Calculated properties

Q: What does r2SCAN give for rhombohedral Sc4Ni2PdAg (R-3m)?
A: The reflectivity for light of wavelength 450 nm is 34 %, the reflectivity for light of wavelength 550 nm is 42 %, the reflectivity for light of wavelength 633 nm is 43 % and the reflectivity for light of wavelength 650 nm is 44 %.

Task: estimate the r2SCAN result for SrAu2In3 (C2/m).
Answer: volume per atom 25.1 Å3/atom

Q: What does r²SCAN+rVV10 shifted to the HSE06 gap give for C8H8Ag2CoN6O11 (P-1)?
A: The absorption threshold for vertical transitions at α = 1 μm⁻¹ is 3.51 eV, the calculated excess of the optical onset over the energy gap is 0.06 eV, the absorption threshold for vertical transitions at α = 10 μm⁻¹ is 4.79 eV, the direct optical absorption coefficient α at λ = 589 nm is 0.00 per μm and the theoretical maximum power conversion efficiency of a 0.5 μm thick solar cell from direct absorption is 0.7 %.

Q: What does r2SCAN give for tetragonal ScZrGe (I4/mmm)?
A: The calculated bandgap is 0.00 eV.

Q: What does r2SCAN give for monoclinic SrAg3In9 (C2/m)?
A: The σ_abs/V for a small spherical nanoparticle in water at λ = 400–700 nm is 7.6 μm²/μm³ and the σ_abs/V for a small spherical nanoparticle in water at λ = 700–1350 nm is 2.0 μm²/μm³.

Q: What does r2SCAN give for monoclinic In4Ge (C2/m)?
A: The DOS(E_F) is 0.38 per eV per atom.

Q: What does r2SCAN give for orthorhombic YCoGa3 (Pnma)?
A: The Y-4d N(E_F) per eV per Y atom is 0.53, the Co-3d N(E_F) per eV per Co atom is 0.80, the Ga-4s N(E_F) per eV per Ga atom is 0.024 and the Ga-4p N(E_F) per eV per Ga atom is 0.22.

Q: What does r2SCAN give for rhombohedral Ni3Au2Sn2 (R-3m)?
A: The interband ε_2 at 0.5 eV is 67, the interband ε_2 at 0.75 eV is 41, the interband ε_2 at 1 eV is 22, the interband ε_2 at 1.25 eV is 23, the interband ε_2 at 1.5 eV is 17 and the interband ε_2 at 2 eV is 12.